Simulation summary

Sn2TiSe4S2 [C2/m] by HSE06+D3(BJ) => calculated direct gap Eg,dir 0.901 eV
B7NP6 [I-4m2], -3.6% strain along [001], no Poisson relaxation by B3PW91 => calculated direct gap Eg,dir 1.638 eV
zinc mercury oxide Zn2HgO3 [R-3m] by r2SCAN (remark: doubtful: two programs disagree under PBEsol) => calculated direct gap Eg,dir 1.044 eV
calcium silver rhodium hydride CaAgRhH6 [F-43m] by PBEsol => calculated direct gap Eg,dir 3.045 eV
ZrTi2GeO8 [Cmmm] by HSE06 => calculated direct gap Eg,dir 3.584 eV
ordered Sc0.75In0.25N [P4/mmm], under uniaxial strain of +0.5% in the [001] direction by HSE06 => calculated direct gap Eg,dir 1.395 eV
Sr4Se2BrCl3 [Cm] by HISS => calculated direct gap Eg,dir 4.877 eV
zinc hafnium oxide ZnHfO3 [R3c] by HLE16 => calculated direct gap Eg,dir 5.203 eV